Calculated properties

Ba2AgCd4Al3 in P-4m2; LAK; density of states within about 0.2 eV of the Fermi level 0.418 states/eV per atom
VHf6Sb2 in P-62m, pressurized to 6 GPa; BEEF-vdW; density of states within about 0.2 eV of the Fermi level 0.750 states/eV per atom
SnMo2C in R3m; r2SCAN+rVV10; density of states within about 0.2 eV of the Fermi level 0.678 states/eV per atom; mean Fermi velocity 4.088 10⁵ m/s
PtAg2Sr in Cmcm; DFT (PBEsol); density of states within about 0.2 eV of the Fermi level 0.340 states/eV per atom; shear modulus (Hill average) 25.43 GPa; Young's modulus (Hill average) 68.21 GPa; Poisson's ratio (Hill average) 0.341; longitudinal speed of sound in a polycrystal 3.301 km/s; transverse speed of sound in a polycrystal 1.621 km/s